Relaxed structures from a DFT study of B2H6 adsorbed on hydroxylated bixbyite In2O3(111), with 3.4 bridging OH per nm²

They can include metastable forms and reference structures, such as a clean host or a free molecule. Learned potentials proposed many of the starting structures, and made any amorphous part.

A slab (B2H18In48O78), relaxed in r2SCAN+rVV10 with the first 49 atoms held:
146
Lattice="14.3236 0 0 -7.1618 12.4046 0 0 0 32" pbc="T T F"
H 4.276 0.312 5.001
H 11.913 3.546 5
H 5.291 8.563 5
H 0.086 6.326 5.257
H -1.729 9.163 5.256
H 1.632 9.319 5.257
O 4.125 0.157 5.938
O 12.12 3.493 5.937
O 5.232 8.755 5.94
O -0.043 6.332 6.211
O 1.694 9.202 6.211
O -1.659 9.272 6.21
O 3.449 5.996 6.622
O -3.696 6.417 6.621
O 0.241 12.394 6.621
O 8.838 3.029 6.812
O 5.363 3.233 6.812
O 7.277 6.14 6.812
O 10.528 0.131 6.859
O 2.008 3.218 6.858
O 8.942 9.053 6.859
In -1.904 5.331 7.169
In 3.492 8.091 7.17
In -1.595 11.385 7.169
In 3.666 1.933 7.328
In 7.031 1.986 7.265
In 10.812 2.209 7.328
In 9.084 5.096 7.264
In 5.364 5.319 7.264
In 7 8.26 7.328
In -0.003 8.269 7.389
In 1.7 5.216 7.525
In -3.497 8.32 7.525
In 1.79 11.269 7.525
In 0.347 2.245 7.673
In -5.394 10.978 7.673
In 5.04 11.583 7.672
O 1.87 0.644 7.817
O 12.826 1.298 7.816
O 6.782 10.46 7.818
O -0.257 4.351 8.133
O 3.517 10.007 8.134
O -3.268 10.448 8.133
O 5.279 0.783 8.196
O 11.002 4.181 8.196
O 5.197 7.437 8.195
O -1.653 7.294 8.305
O 1.667 7.327 8.305
O -0.021 10.185 8.306
O 7.313 2.246 9.327
O 5.446 4.943 9.326
O 8.714 5.207 9.325
O 10.552 1.842 9.525
O 3.478 2.341 9.525
O 7.446 8.218 9.522
O 1.938 4.882 9.691
O -3.906 8.28 9.691
O 1.961 11.646 9.689
O 0.29 2.023 9.849
O -5.558 11.137 9.85
O 5.263 11.648 9.848
In 2.055 0.872 10.168
In 5.414 1.28 10.206
In 12.537 1.346 10.17
In 10.499 4.043 10.203
In 5.56 7.071 10.204
In 6.887 10.185 10.168
In -0.003 4.141 10.317
In -3.577 10.33 10.317
In 3.575 10.338 10.313
In 7.156 4.132 10.365
In 8.758 1.198 10.46
In 3.816 4.216 10.46
In 1.784 6.926 10.457
In 8.899 6.986 10.451
In -2.059 7.394 10.458
In 0.269 10.489 10.454
O -0.298 6.251 10.779
O 1.894 9.029 10.771
O -1.601 9.532 10.779
O 5.194 9.038 10.949
O -3.267 12.381 10.948
O -1.936 3.386 10.951
O 6.877 0.048 11.128
O 10.835 5.926 11.122
O 3.766 6.422 11.128
O 5.597 3.038 11.376
O 8.885 3.329 11.375
O 6.991 6.032 11.371
O 12.647 0.941 12.315
O 1.649 0.978 12.313
O 7.184 10.481 12.313
O 9.132 0.847 12.462
O 0.26 3.952 12.499
O 3.322 4.069 12.46
O 9.015 7.486 12.452
O -3.872 10.192 12.503
O 3.61 10.664 12.492
O 1.498 6.979 12.783
O -1.886 7.621 12.799
O 0.376 10.207 12.807
In -0.347 6.041 12.966
In 2.112 9.086 12.951
In -1.753 9.689 12.964
In -1.696 3.058 13.113
In 5.363 9.412 13.111
In -3.673 12.344 13.11
In 7.16 12.403 13.212
In 7.331 0.009 13.324
In 3.499 6.051 13.321
In 10.634 6.329 13.299
In 8.959 2.95 13.447
In 5.23 3.162 13.449
In 7.273 6.285 13.442
In 10.835 0.176 13.463
In 1.891 2.932 13.465
In 8.754 9.293 13.459
O -2.015 5.062 13.784
O 3.786 8.14 13.777
O -1.779 11.627 13.76
O 7.051 2.122 13.893
O 8.948 5.047 13.889
O 5.466 5.233 13.888
O 3.673 1.837 14.043
O 10.889 2.27 14.042
O 6.916 8.298 14.045
O 0.029 1.939 14.406
O -5.499 11.401 14.403
O 5.465 11.46 14.404
O 2.189 4.78 14.692
O -4.138 8.079 14.739
O 1.931 11.908 14.706
H 0.102 6.897 15.233
H -0.106 1.948 15.359
H -1.38 9.36 15.447
H 5.528 11.336 15.357
H -5.418 11.513 15.357
H 2.336 4.768 15.642
H -1.874 7.355 15.572
H -4.472 7.83 15.607
H 1.867 12.133 15.638
B -0.729 6.987 16.092
B -1.625 8.476 16.215
H -0.478 8.087 16.757
H -0.907 6.098 16.858
H -2.41 8.634 17.091

A slab (B2H18In48O78), relaxed in r2SCAN+rVV10 with the first 49 atoms held:
146
Lattice="14.3236 0 0 -7.1618 12.4046 0 0 0 32" pbc="T T F"
H 4.276 0.312 5.001
H 11.913 3.546 5
H 5.291 8.563 5
H 0.086 6.326 5.257
H -1.729 9.163 5.256
H 1.632 9.319 5.257
O 4.125 0.157 5.938
O 12.12 3.493 5.937
O 5.232 8.755 5.94
O -0.043 6.332 6.211
O 1.694 9.202 6.211
O -1.659 9.272 6.21
O 3.449 5.996 6.622
O -3.696 6.417 6.621
O 0.241 12.394 6.621
O 8.838 3.029 6.812
O 5.363 3.233 6.812
O 7.277 6.14 6.812
O 10.528 0.131 6.859
O 2.008 3.218 6.858
O 8.942 9.053 6.859
In -1.904 5.331 7.169
In 3.492 8.091 7.17
In -1.595 11.385 7.169
In 3.666 1.933 7.328
In 7.031 1.986 7.265
In 10.812 2.209 7.328
In 9.084 5.096 7.264
In 5.364 5.319 7.264
In 7 8.26 7.328
In -0.003 8.269 7.389
In 1.7 5.216 7.525
In -3.497 8.32 7.525
In 1.79 11.269 7.525
In 0.347 2.245 7.673
In -5.394 10.978 7.673
In 5.04 11.583 7.672
O 1.87 0.644 7.817
O 12.826 1.298 7.816
O 6.782 10.46 7.818
O -0.257 4.351 8.133
O 3.517 10.007 8.134
O -3.268 10.448 8.133
O 5.279 0.783 8.196
O 11.002 4.181 8.196
O 5.197 7.437 8.195
O -1.653 7.294 8.305
O 1.667 7.327 8.305
O -0.021 10.185 8.306
O 7.313 2.244 9.329
O 5.447 4.944 9.328
O 8.718 5.209 9.328
O 10.55 1.842 9.526
O 3.479 2.342 9.525
O 7.449 8.214 9.523
O 1.941 4.884 9.691
O -3.907 8.279 9.69
O 1.955 11.646 9.688
O 0.291 2.021 9.848
O -5.558 11.139 9.846
O 5.261 11.647 9.846
In 2.056 0.872 10.17
In 5.415 1.281 10.207
In 12.535 1.345 10.17
In 10.501 4.048 10.207
In 5.562 7.067 10.204
In 6.888 10.185 10.158
In 0.001 4.139 10.314
In -3.581 10.332 10.314
In 3.569 10.339 10.307
In 7.159 4.131 10.365
In 8.759 1.198 10.466
In 3.817 4.216 10.463
In 1.785 6.928 10.456
In 8.902 6.986 10.462
In -2.059 7.391 10.456
In 0.265 10.487 10.457
O -0.292 6.252 10.778
O 1.89 9.026 10.777
O -1.606 9.528 10.775
O -1.934 3.386 10.948
O 5.19 9.039 10.932
O -3.265 12.382 10.948
O 6.874 0.047 11.134
O 10.839 5.931 11.133
O 3.762 6.425 11.134
O 5.597 3.041 11.376
O 8.887 3.326 11.377
O 6.992 6.03 11.373
O 12.648 0.938 12.313
O 1.65 0.975 12.314
O 7.187 10.479 12.302
O 9.13 0.842 12.469
O 0.267 3.946 12.492
O 3.325 4.071 12.464
O 9.016 7.485 12.466
O -3.883 10.197 12.492
O 3.603 10.665 12.479
O 1.491 6.986 12.813
O -1.868 7.621 12.81
O 0.365 10.202 12.805
In -0.346 6.032 12.958
In 2.109 9.095 12.96
In -1.77 9.686 12.956
In -1.693 3.052 13.111
In 5.361 9.43 13.076
In -3.674 12.341 13.112
In 7.159 12.4 13.212
In 7.327 0.003 13.33
In 3.495 6.051 13.327
In 10.65 6.345 13.329
In 7.283 6.279 13.445
In 10.836 0.172 13.471
In 1.893 2.929 13.466
In 8.962 2.947 13.451
In 5.233 3.164 13.45
In 8.748 9.295 13.468
O -2.006 5.054 13.774
O 3.798 8.144 13.773
O -1.786 11.61 13.777
O 7.05 2.119 13.889
O 8.958 5.045 13.89
O 5.466 5.237 13.894
O 3.676 1.836 14.04
O 10.892 2.266 14.039
O 6.892 8.294 14.034
O 0.029 1.938 14.403
O -5.508 11.396 14.404
O 5.464 11.448 14.387
O 2.178 4.784 14.697
O -4.128 8.121 14.705
O 1.93 11.886 14.686
H 5.531 11.254 15.33
H -0.11 1.941 15.356
H -5.455 11.495 15.361
H 2.357 4.761 15.641
H -4.27 7.972 15.644
H 1.88 11.961 15.642
H 5.267 8.364 15.784
H 3.745 9.655 16.356
B 4.309 8.643 16.641
H 6.56 9.775 16.592
B 6.043 8.714 16.782
H 3.709 7.639 16.858
H 6.691 7.77 17.101
H 5.089 8.868 17.683

A slab (B2H18In48O78), relaxed in r2SCAN+rVV10 with the first 49 atoms held:
146
Lattice="14.3236 0 0 -7.1618 12.4046 0 0 0 32" pbc="T T F"
H 4.276 0.312 5.001
H 11.913 3.546 5
H 5.291 8.563 5
H 0.086 6.326 5.257
H -1.729 9.163 5.256
H 1.632 9.319 5.257
O 4.125 0.157 5.938
O 12.12 3.493 5.937
O 5.232 8.755 5.94
O -0.043 6.332 6.211
O 1.694 9.202 6.211
O -1.659 9.272 6.21
O 3.449 5.996 6.622
O -3.696 6.417 6.621
O 0.241 12.394 6.621
O 8.838 3.029 6.812
O 5.363 3.233 6.812
O 7.277 6.14 6.812
O 10.528 0.131 6.859
O 2.008 3.218 6.858
O 8.942 9.053 6.859
In -1.904 5.331 7.169
In 3.492 8.091 7.17
In -1.595 11.385 7.169
In 3.666 1.933 7.328
In 7.031 1.986 7.265
In 10.812 2.209 7.328
In 9.084 5.096 7.264
In 5.364 5.319 7.264
In 7 8.26 7.328
In -0.003 8.269 7.389
In 1.7 5.216 7.525
In -3.497 8.32 7.525
In 1.79 11.269 7.525
In 0.347 2.245 7.673
In -5.394 10.978 7.673
In 5.04 11.583 7.672
O 1.87 0.644 7.817
O 12.826 1.298 7.816
O 6.782 10.46 7.818
O -0.257 4.351 8.133
O 3.517 10.007 8.134
O -3.268 10.448 8.133
O 5.279 0.783 8.196
O 11.002 4.181 8.196
O 5.197 7.437 8.195
O -1.653 7.294 8.305
O 1.667 7.327 8.305
O -0.021 10.185 8.306
O 7.312 2.246 9.329
O 5.446 4.946 9.328
O 8.718 5.212 9.328
O 10.548 1.843 9.524
O 3.479 2.343 9.526
O 7.448 8.217 9.525
O 1.943 4.884 9.688
O -3.905 8.278 9.691
O 1.958 11.645 9.691
O 0.291 2.021 9.846
O -5.56 11.138 9.848
O 5.261 11.645 9.846
In 2.056 0.872 10.169
In 5.414 1.282 10.207
In 12.535 1.343 10.158
In 10.499 4.05 10.204
In 5.561 7.071 10.206
In 6.886 10.184 10.17
In 0.004 4.141 10.307
In -3.58 10.331 10.314
In 3.573 10.337 10.314
In 7.157 4.135 10.365
In 8.758 1.198 10.463
In 3.817 4.217 10.466
In 1.785 6.928 10.457
In 8.902 6.988 10.463
In -2.057 7.39 10.456
In 0.266 10.488 10.457
O -0.293 6.251 10.777
O 1.89 9.028 10.775
O -1.604 9.527 10.779
O -1.932 3.387 10.932
O 5.191 9.037 10.948
O -3.265 12.382 10.947
O 6.876 0.048 11.134
O 10.843 5.929 11.135
O 3.762 6.424 11.133
O 5.597 3.042 11.376
O 8.885 3.33 11.373
O 6.994 6.033 11.376
O 12.642 0.938 12.303
O 1.648 0.978 12.312
O 7.178 10.484 12.314
O 9.133 0.851 12.466
O 0.27 3.948 12.479
O 3.323 4.073 12.468
O 9.023 7.485 12.465
O -3.881 10.196 12.491
O 3.608 10.665 12.492
O 1.489 6.983 12.805
O -1.86 7.616 12.813
O 0.369 10.207 12.811
In -0.343 6.026 12.961
In 2.109 9.09 12.956
In -1.768 9.684 12.959
In -1.677 3.044 13.076
In 5.36 9.412 13.112
In -3.675 12.341 13.11
In 14.319 0 13.212
In 7.329 0.005 13.33
In 3.498 6.054 13.33
In 10.653 6.347 13.328
In 8.954 2.954 13.444
In 10.835 0.178 13.468
In 1.891 2.93 13.469
In 5.23 3.165 13.451
In 7.283 6.286 13.45
In 8.75 9.296 13.467
O -2.009 5.039 13.779
O 3.783 8.142 13.776
O -1.785 11.61 13.775
O 7.049 2.12 13.89
O 8.961 5.048 13.895
O 5.469 5.236 13.889
O 3.675 1.835 14.039
O 10.895 2.286 14.031
O 6.911 8.299 14.04
O 0.023 1.944 14.386
O -5.501 11.406 14.402
O 5.459 11.473 14.403
O 2.164 4.785 14.686
O -4.11 8.123 14.698
O 1.933 11.916 14.705
H -0.171 1.982 15.33
H 5.517 11.379 15.36
H -5.428 11.526 15.355
H 2.261 4.787 15.642
H -4.22 7.981 15.642
H 1.876 12.114 15.645
H 11.757 3.587 15.798
H -0.689 4.223 16.404
H 12.318 1.721 16.532
B -1.848 4.233 16.688
B 11.661 2.695 16.756
H -2.413 5.248 16.943
H 10.518 2.598 17.068
H 12.272 3.405 17.693

A slab (B2H18In48O78), relaxed in r2SCAN+rVV10 with the first 49 atoms held:
146
Lattice="14.3236 0 0 -7.1618 12.4046 0 0 0 32" pbc="T T F"
H 4.276 0.312 5.001
H 11.913 3.546 5
H 5.291 8.563 5
H 0.086 6.326 5.257
H -1.729 9.163 5.256
H 1.632 9.319 5.257
O 4.125 0.157 5.938
O 12.12 3.493 5.937
O 5.232 8.755 5.94
O -0.043 6.332 6.211
O 1.694 9.202 6.211
O -1.659 9.272 6.21
O 3.449 5.996 6.622
O -3.696 6.417 6.621
O 0.241 12.394 6.621
O 8.838 3.029 6.812
O 5.363 3.233 6.812
O 7.277 6.14 6.812
O 10.528 0.131 6.859
O 2.008 3.218 6.858
O 8.942 9.053 6.859
In -1.904 5.331 7.169
In 3.492 8.091 7.17
In -1.595 11.385 7.169
In 3.666 1.933 7.328
In 7.031 1.986 7.265
In 10.812 2.209 7.328
In 9.084 5.096 7.264
In 5.364 5.319 7.264
In 7 8.26 7.328
In -0.003 8.269 7.389
In 1.7 5.216 7.525
In -3.497 8.32 7.525
In 1.79 11.269 7.525
In 0.347 2.245 7.673
In -5.394 10.978 7.673
In 5.04 11.583 7.672
O 1.87 0.644 7.817
O 12.826 1.298 7.816
O 6.782 10.46 7.818
O -0.257 4.351 8.133
O 3.517 10.007 8.134
O -3.268 10.448 8.133
O 5.279 0.783 8.196
O 11.002 4.181 8.196
O 5.197 7.437 8.195
O -1.653 7.294 8.305
O 1.667 7.327 8.305
O -0.021 10.185 8.306
O 7.312 2.247 9.327
O 5.448 4.943 9.326
O 8.718 5.21 9.327
O 10.551 1.843 9.525
O 3.478 2.342 9.526
O 7.447 8.218 9.523
O 1.939 4.882 9.691
O -3.906 8.279 9.69
O 1.959 11.646 9.689
O 0.289 2.021 9.848
O -5.558 11.137 9.849
O 5.262 11.647 9.848
In 2.055 0.871 10.169
In 5.413 1.282 10.206
In 12.535 1.345 10.17
In 10.5 4.047 10.204
In 5.563 7.071 10.204
In 6.886 10.185 10.169
In -0.002 4.139 10.312
In -3.578 10.33 10.318
In 3.573 10.337 10.313
In 7.158 4.133 10.365
In 8.758 1.198 10.46
In 3.817 4.217 10.462
In 1.787 6.926 10.454
In 8.9 6.987 10.456
In -2.058 7.393 10.456
In 0.267 10.489 10.456
O -0.299 6.249 10.774
O 1.894 9.027 10.771
O -1.604 9.526 10.782
O 5.193 9.038 10.948
O -3.266 12.382 10.949
O -1.937 3.387 10.95
O 6.875 0.051 11.129
O 10.841 5.929 11.13
O 3.769 6.42 11.127
O 5.597 3.041 11.376
O 8.886 3.33 11.375
O 6.993 6.032 11.373
O 12.646 0.942 12.314
O 1.649 0.978 12.313
O 7.181 10.483 12.313
O 9.131 0.848 12.462
O 0.262 3.945 12.491
O 3.324 4.07 12.464
O 9.018 7.487 12.455
O -3.875 10.195 12.5
O 3.608 10.664 12.492
O 1.5 6.974 12.772
O -1.869 7.619 12.82
O 0.374 10.214 12.793
In -0.339 6.031 12.955
In 2.105 9.087 12.952
In -1.757 9.689 12.968
In -1.696 3.057 13.113
In 5.358 9.412 13.11
In -3.673 12.343 13.111
In 14.321 -0.001 13.211
In 7.329 0.008 13.323
In 3.498 6.054 13.32
In 10.64 6.336 13.31
In 8.959 2.951 13.447
In 5.232 3.164 13.449
In 7.277 6.287 13.445
In 10.834 0.176 13.463
In 1.891 2.932 13.464
In 8.75 9.294 13.463
O -2.003 5.063 13.789
O 3.778 8.142 13.778
O -1.781 11.621 13.772
O 7.051 2.122 13.892
O 8.953 5.047 13.888
O 5.466 5.235 13.89
O 3.673 1.838 14.044
O 10.889 2.27 14.041
O 6.909 8.298 14.04
O 0.028 1.941 14.405
O -5.502 11.405 14.404
O 5.463 11.462 14.404
O 2.157 4.794 14.688
O -4.137 8.099 14.713
O 1.928 11.904 14.703
H 0.255 7.721 15.119
H -0.109 1.951 15.358
H 5.524 11.338 15.357
H -5.424 11.52 15.357
H -1.683 7.19 15.55
H -1.197 9.169 15.478
H 2.323 4.772 15.635
H -4.33 7.922 15.639
H 1.865 12.121 15.637
B -0.737 8.084 15.678
B -1.466 7.008 16.838
H -0.952 5.952 17.012
H -0.555 7.955 16.973
H -2.443 7.344 17.426

A slab (B2H18In48O78), relaxed in r2SCAN+rVV10 with the first 49 atoms held:
146
Lattice="14.3236 0 0 -7.1618 12.4046 0 0 0 32" pbc="T T F"
H 4.276 0.312 5.001
H 11.913 3.546 5
H 5.291 8.563 5
H 0.086 6.326 5.257
H -1.729 9.163 5.256
H 1.632 9.319 5.257
O 4.125 0.157 5.938
O 12.12 3.493 5.937
O 5.232 8.755 5.94
O -0.043 6.332 6.211
O 1.694 9.202 6.211
O -1.659 9.272 6.21
O 3.449 5.996 6.622
O -3.696 6.417 6.621
O 0.241 12.394 6.621
O 8.838 3.029 6.812
O 5.363 3.233 6.812
O 7.277 6.14 6.812
O 10.528 0.131 6.859
O 2.008 3.218 6.858
O 8.942 9.053 6.859
In -1.904 5.331 7.169
In 3.492 8.091 7.17
In -1.595 11.385 7.169
In 3.666 1.933 7.328
In 7.031 1.986 7.265
In 10.812 2.209 7.328
In 9.084 5.096 7.264
In 5.364 5.319 7.264
In 7 8.26 7.328
In -0.003 8.269 7.389
In 1.7 5.216 7.525
In -3.497 8.32 7.525
In 1.79 11.269 7.525
In 0.347 2.245 7.673
In -5.394 10.978 7.673
In 5.04 11.583 7.672
O 1.87 0.644 7.817
O 12.826 1.298 7.816
O 6.782 10.46 7.818
O -0.257 4.351 8.133
O 3.517 10.007 8.134
O -3.268 10.448 8.133
O 5.279 0.783 8.196
O 11.002 4.181 8.196
O 5.197 7.437 8.195
O -1.653 7.294 8.305
O 1.667 7.327 8.305
O -0.021 10.185 8.306
O 7.325 2.228 9.346
O 5.447 4.942 9.332
O 8.744 5.215 9.346
O 3.48 2.332 9.543
O 7.436 8.222 9.518
O 10.551 1.868 9.556
O 1.942 4.882 9.702
O -3.898 8.262 9.703
O 1.963 11.649 9.716
O 0.271 2.028 9.876
O -5.55 11.133 9.868
O 5.253 11.646 9.867
In 12.527 1.337 10.137
In 2.055 0.867 10.174
In 5.426 1.27 10.213
In 10.502 4.066 10.21
In 5.561 7.063 10.199
In 6.885 10.19 10.159
In 7.149 4.131 10.348
In 0.004 4.153 10.293
In -3.571 10.322 10.334
In 3.569 10.303 10.288
In 1.817 6.931 10.432
In 8.872 7.005 10.438
In -2.052 7.375 10.414
In 8.774 1.195 10.499
In 3.82 4.205 10.469
In 0.258 10.485 10.458
O -0.292 6.265 10.801
O 1.865 9.025 10.787
O -1.591 9.471 10.86
O -1.937 3.395 11.005
O 5.197 9.026 10.951
O -3.254 12.374 10.979
O 3.776 6.417 11.144
O 6.918 0.055 11.193
O 10.888 5.928 11.231
O 5.604 3.033 11.391
O 8.88 3.36 11.386
O 6.995 6.022 11.386
O 1.62 1.002 12.334
O 7.154 10.49 12.325
O 12.558 0.925 12.37
O 8.95 7.572 12.421
O 0.256 4.009 12.527
O 3.322 4.073 12.481
O -3.86 10.178 12.536
O 3.594 10.599 12.47
O 9.202 0.974 12.562
O 1.55 6.972 12.803
O 0.384 10.209 12.911
In -0.276 6.078 12.95
O -1.848 7.526 13.037
In 2.106 9.054 12.96
In -1.749 9.665 13.031
In -1.55 2.949 13.05
In 5.361 9.364 13.107
In -3.66 12.34 13.135
In 7.155 12.386 13.227
In 3.522 6.051 13.343
In 10.543 6.523 13.3
In 7.325 0.016 13.379
In 10.826 0.03 13.434
In 8.829 3.035 13.432
In 1.91 2.933 13.494
In 5.207 3.16 13.459
In 7.239 6.317 13.456
In 8.712 9.355 13.486
O 3.791 8.133 13.817
O -1.779 11.614 13.819
O 7.018 2.123 13.928
O 9 5.116 13.921
O 5.471 5.226 13.92
O 3.664 1.832 14.076
O -1.842 4.876 14.146
O 6.908 8.31 14.091
O 10.892 2.451 14.241
O -0.019 1.948 14.419
O -5.518 11.434 14.433
O 5.432 11.464 14.428
O 2.123 4.781 14.723
O -4.198 8.162 14.75
O 1.985 12.115 14.782
H -0.223 1.945 15.363
H 5.475 11.351 15.385
H -5.438 11.54 15.388
B -1.956 4.971 15.481
B 10.946 2.364 15.605
H -4.461 7.905 15.639
H 1.98 11.564 15.571
H 2.361 4.712 15.653
H -1.75 6.011 16.047
H 11.848 1.742 16.12
H -2.275 3.999 16.137
H 10.037 2.768 16.278
H 9.426 5.594 16.382
H 9.684 5.8 17.052
